First-principles data

KIn(CO3)2 (R-3, No. 148) / DFT (r2SCAN) / E_f -1.7 eV/atom
La2Rh3Ga (R-3m, No. 166) / DFT (r2SCAN) / E_f -0.9 eV/atom
tetragonal FeS / DFT (r2SCAN) / E_f -0.6 eV/atom; vs measured: FeS (α, P-62c): formation enthalpy = -100 kJ/mol (298 K)
ScV2B4C (R-3m, No. 166) / DFT (r2SCAN) / E_f -0.8 eV/atom
Sc2RuZn3 (R-3m) / DFT (r2SCAN) / E_f -0.5 eV/atom
RhHg2 (P4/mmm, No. 123) / DFT (r2SCAN) / E_f -0.1 eV/atom; vs measured: formation enthalpy = -13.6 kcal/mol, or -0.197 eV/atom (vapour pressure)
Cs3NaGe4 (Cmcm) / DFT (r2SCAN) / E_f -0.3 eV/atom
La4O4TeSe (P4/mmm, No. 123) / DFT (r2SCAN) / E_f -3.3 eV/atom